compound, symmetry, case, theory, remark, H − H(P42/nmc) [meV/atom]
HfO2, Pca21, at 8 GPa, MACE-MPA-0 (machine-learned potential), -, -19.97
Se2Ti, "Fm-3m, #225", under 2 GPa, DFT-PBEsol, doubtful: it includes the strain energy of another functional's geometry, 47.21